Simulation summary

an extra Ca atom in organosilicate glass (SiCOH) with one methyl group to each Si, charge +2, mean over cells by r²SCAN+rVV10 on r²SCAN geometries (remark: not checked against measurements; the glass is a bond-switching model; a saddle is unconfirmed) => E_m for migration 10 Å away from the lowest-energy site 1.81 eV
gas-phase reaction dmbd → CH3C(CH2)CCH2 + CH3, dmbd: 2,3-dimethylbutadiene by ωB97M-V//PBE0-D3(BJ) in PySCF => ΔH_rxn at 298 K 382.4 kJ mol⁻¹
one Rh atom on a free-standing octahedral (1T) TiS2 monolayer missing one S atom from its upper face, saddle-point geometry for through-sheet diffusion by r²SCAN+rVV10 (remark: the spin state depends on the k-mesh) => Hirshfeld magnetic moment of Rh 0.00 μ_B, total spin moment of the cell 0 μ_B
rutile-structured TiO2 with 2 aluminum substituted for titanium and 1 missing oxygen atom per 16 formula units, most energetically favorable configuration examined, (101) film epitaxially constrained to the SnO2 lattice, symmetry P1, ideal rutile parent-cell axes by PBEsol (remark: the same calculation in PBEsol on the r2SCAN+rVV10 structure missed its lab check; the rutile cell can't hold a distortion that may lower it; for one orientation of the dopants) => high-frequency dielectric constant along a 5.52, high-frequency dielectric constant along b 5.48, high-frequency dielectric constant along c 7.06
the gas-phase dissociation CrOF → CrO + F by PBE0-D3(BJ)//ωB97X-D3(BJ) (remark: not checked against measurements) => BDE(0 K) 5.42 eV
Ir(111) clean surface, reaction Co(C5H5)(CO)* → Co(C5H5)* + CO* (further dissociation; following CoCp(CO)2 → Co(C5H5)(CO)* + CO*; the grafted Co is bonded to three Ir of the surface), 1.02 nm² simulation cell by rev-vdW-DF2//r²SCAN+rVV10 (remark: not checked against measurements; a structure isn't fully relaxed; its electronic state is in doubt; other bonds change too; the initial surface has a lower form) => energy of reaction -0.63 eV
one N atom replacing one O atom in amorphous In-Zn oxide (In:Zn atomic ratio 1:3), charge 0, with N bonded to Zn at 1.99 Å, Zn at 1.99 Å, Zn at 2.00 Å, In at 2.19 Å by r2SCAN (remark: a learned potential made the glass) => net charge on that N (Bader partitioning) -1.26 e
amorphous In-Ga-Zn-O (In:Ga:Zn = 1:3:6), O atom (bonded to 1 In, 1 Ga and 1 Zn; 2.72 Å from the defect) at an O vacancy holding two H (charge 0; as two H on metals; the missing O was bonded to 1 In, 1 Ga and 1 Zn; nearest metals Ga at 2.2 Å, Zn at 2.2 Å, In at 2.3 Å, Zn at 3.3 Å and Zn at 3.5 Å) by r2SCAN (remark: not checked against measurements; a learned potential made the glass; with the core hole its sign may differ) => O 1s binding energy shift in the initial-state approximation, relative to the O mean in the pristine film -0.69 eV, initial-state O 1s core-level shift (CLS) from the same atom's binding energy in the pristine structure -0.02 eV
non-crystalline InGaZnO4, In atom (bonded to 5 O; 2.72 Å from the defect) at interstitial H (charge -1; as H on metal; nearest metals Zn at 1.6 Å, Zn at 1.8 Å, In at 2.7 Å, In at 2.7 Å and Zn at 3.2 Å) by HSE06 on r²SCAN geometries (remark: such values missed their lab check, which had only other elements; a learned potential made the glass; usually not the lowest form at this charge; includes a lasting rearrangement of the glass) => quadrupole coupling constant C_Q of ¹¹⁵In -201 MHz
splitting of chemisorbed SiF2I into adsorbed SiFI and a fluorine adatom on Si-terminated MoSi2(112) with the tetragonal structure by harmonic transition-state theory on rev-vdW-DF2 (remark: this method missed its lab check on barriers; only an estimate, as no saddle converged) => log10 k_fwd (s⁻¹) at 200 °C 9.3, log10 k_fwd (s⁻¹) at 300 °C 9.8, log10 k_fwd (s⁻¹) at 400 °C 10.2, log10 of the reverse reaction rate per site in s⁻¹ at unit coverages and 300 °C 8.3
transformation of HF plus GeF3(SnH3) into GeF4 plus SnH4 under aqueous conditions, purely implicit solvation in pure water, undissociated molecules at 1 M by LC-ωPBE-D3(BJ)/SMD//B3LYP-D4 (remark: checked against only a few measurements; the continuum hydrates HF too weakly) => ΔG_rxn at 25 °C 51.1 kJ mol⁻¹
isolated neutral N–Kr atom pair, state: lowest found, energy reference: free atoms by scalar-relativistic LDA (remark: not checked against measurements) => interatomic potential at 0.4 Å 1022.3 eV, interatomic potential at 0.45 Å 738.3 eV, interatomic potential at 0.5 Å 546.7 eV, interatomic potential at 0.6 Å 320.3 eV, interatomic potential at 0.7 Å 196.7 eV, interatomic potential at 0.8 Å 120.0 eV
wet chemical oxidation of the Si-Si bond of Si(SiH3)2(OH)-SiH3 (Si cluster model) with aqueous H2O2, no further explicit waters, etchant at 1 mol/L, one-step oxidation by ωB97M-V/SMD//B3LYP-D4 (remark: this method missed its lab check; the change with temperature is unreliable; a closed shell was kept, though an open one is lower; probably too high, as this functional overestimates saddles with a long O-O bond) => activation free energy at 80 °C (largest rise from the reactants or any earlier minimum) 158.7 kJ mol⁻¹, log10 of the Eyring rate constant per bond (s⁻¹) at 80 °C and 1 M etchant -10.6
clean GaN(10-10) surface, surface Ga atom (bonded to 3 N, and to Br of the adsorbate; 0.1 Å above the adsorbate-free surface's top heavy atom) beside reacted HBr (split into Br (on Ga) and H (on N)), θ = 1.01 nm⁻² by HSE06 ΔSCF on r²SCAN+rVV10 geometries (remark: its lab check passed, but had no case like this; its calibration, in a metal, may not carry over; other products may be lower) => E_B(Ga 2p3/2) (adsorbate-free surface E_vac = 0, calibrated to one experimental line) 1122.14 eV
5-layer stack of WSe2 in AbA BcB CbC BcB CbC stacking, stacking listed bottom to top, anions in uppercase by r²SCAN+rVV10 (remark: not checked against measurements) => ⟨φ⟩_2 − ⟨φ⟩_1 (layer averages of the electrostatic potential at the atoms, numbered from the lowest layer) -39.3 mV, sheet density of electrons donated by layer 1 to layer 2 above 1.33 ×10¹² cm⁻², ⟨φ⟩_3 − ⟨φ⟩_2 (layer averages of the electrostatic potential at the atoms, numbered from the lowest layer) -0.5 mV, sheet density of electrons donated by layer 2 to layer 3 above -0.02 ×10¹² cm⁻², ⟨φ⟩_4 − ⟨φ⟩_3 (layer averages of the electrostatic potential at the atoms, numbered from the lowest layer) -0.3 mV, sheet density of electrons donated by layer 3 to layer 4 above 0.00 ×10¹² cm⁻²
O vacancy with added N near the amorphous HfO2/amorphous In2O3 interface, 2.4 angstroms inside the In2O3 (amorphous) from interface 1 by HSE06 (remark: one site in one model) => total spin magnetic moment (q = +3) 2 μ_B, shortest bond length of the N atom, to O, charge state +3 1.229 Å, net atomic charge on the N atom from IAO population analysis, charge state +3 -0.16 e, maximum on-site spin moment from Hirshfeld partitioning, on N, charge state +3 0.96 μ_B